Simulation summary

crystal; space group; method; result
WMoS₄; P3̄m1; HSE; "optical dielectric constant 10.8; index of refraction (n) 3.28; optical birefringence 1.377; sub-gap reflectivity R 0.284; electronic contribution to the polarizability 19.8 Å³ per formula unit"
Ba₂HfSe₃S; Immm; HSE; "optical dielectric constant 6.53; index of refraction (n) 2.56; optical birefringence 0.116; sub-gap reflectivity R 0.191; electronic contribution to the polarizability 32.1 Å³ per formula unit"
LiYbF₄; I4₁/a; r2SCAN and HSE06; "optical dielectric constant 2.22; lattice contribution to the permittivity ε_latt 5.41; index of refraction (n) 1.49; optical birefringence 0.029; sub-gap reflectivity R 0.039; electronic contribution to the polarizability 4.76 Å³ per formula unit"
O3-NaScO2; R-3m; HSE; "optical dielectric constant 3.35; index of refraction (n) 1.83; optical birefringence 0.213; sub-gap reflectivity R 0.086; electronic contribution to the polarizability 4.88 Å³ per formula unit"
soddyite (U₂SiO₈·2H₂O); -; HSE; "optical dielectric constant 2.83; index of refraction (n) 1.68; optical birefringence 0.063; sub-gap reflectivity R 0.065; electronic contribution to the polarizability 19.6 Å³ per formula unit"
AgZnCrF₆; P3̄1c; r2SCAN+U and HSE06; "optical dielectric constant 2.36; lattice contribution to the permittivity ε_latt 3.49; index of refraction (n) 1.54; optical birefringence 0.045; sub-gap reflectivity R 0.045; electronic contribution to the polarizability 9.19 Å³ per formula unit"
NaCoZr₂F₁₁; C2/m; HSE; "optical dielectric constant 2.15; index of refraction (n) 1.47; optical birefringence 0.012; sub-gap reflectivity R 0.036; electronic contribution to the polarizability 14.2 Å³ per formula unit"
Rb₂MnCl₆; Fm3̄m; HSE; "optical dielectric constant 3.40; index of refraction (n) 1.84; optical birefringence 0.000; sub-gap reflectivity R 0.088; electronic contribution to the polarizability 24.6 Å³ per formula unit"